Calculated properties

compound & symmetry & method & DOS within ~0.4 eV of E_F [states/eV per atom] & maximum spin magnetic moment on a single atom [μ_B] \\
\hline
MoMn & P4/mmm & r2SCAN & 1.094 & 1.815 \\